{"compound": "two parallel GaS layers in AbbA AbbA registry", "system": "compressive normal stress of 8 GPa across the layers, letters run bottom to top, capital letters denote anions", "method": "LDA", "remark": "not checked against measurements", "energy or enthalpy relative to AbbA BccB stacking [meV per unit cell]": 397.57, "vertical separation between the closest atomic planes of neighboring layers [Å]": 3.073}